{"compound": "a-InGaZnO4 at a low density of 5.24 g/cm³", "system": "Zn atom (bonded to 3 O; 3.05 Å from the defect) at an O vacancy (charge +2; the missing O was bonded to 1 Ga and 2 Zn; nearest metals Zn at 2.1 Å, Zn at 3.1 Å, Zn at 3.3 Å, Zn at 3.4 Å and In at 3.4 Å)", "method": "LAK on r2SCAN geometries", "remark": "such values missed their lab check; a learned potential made the glass; includes a lasting rearrangement of the glass", "⁶⁷Zn quadrupole coupling constant (C_Q) [MHz]": -50.5}